{"compound": "the gas-phase addition OsO4 + SiH4 → OsO3(SiH3)(OH)", "method": "ωB97X-D3(BJ)", "remark": "a species has a lower, rearranged form", "entropy change of the reaction at 298 K and 1 bar [J/(mol K)]": -121.2, "zero-point energy difference (products minus reactants) [kJ/mol]": 14.7}
{"compound": "osmium", "space_group": "P6_3/mmc", "system": "isolated [10-10] nanowire with a diameter of 1.65 nm, made, 72 atoms per repeat, 300 K, current along the wire, by projection on atomic spheres", "method": "r2SCAN meta-GGA", "remark": "the k-mesh may miscount a channel", "relative contribution of under-coordinated atoms to the ballistic conductance [%]": 60.0}
{"compound": "carbon", "space_group": "Fd-3m", "system": "monovacancy complexed with silicon on a lattice site (V_C–Si_C), in its lowest form at each charge", "method": "HSE06 hybrid DFT", "V_rel (q = -2, EF = VBM) [Å³]": 3.1, "relaxation volume (charge state -2, electron reservoir at the CBM) [Å³]": 1.4, "slope of defect formation energy vs. (001) biaxial tensile strain, charge state -2, Fermi level at VBM [meV/%]": -161, "dE_f/dε for uniaxial stress ∥ [110] (ε > 0 in tension, q = -2, EF = E_VBM, min. over orientations) [meV/%]": -248, "maximum strain derivative of the defect formation energy over orientations, uniaxial tension along [110], charge state -2, Fermi level at the VBM [meV/%]": 89}
{"compound": "surface reaction CH3CHCH2_ads → CH3CHCH_ads + H_ads on TiN(100), N/Ti termination", "method": "optB88-vdW//rev-vdW-DF2", "remark": "the same calculation in rev-vdW-DF2 missed its lab check", "transition-state energy relative to the adsorbed reactant [eV]": 1.54, "transition-state energy referenced to the vapour-phase reactant [eV]": 0.91}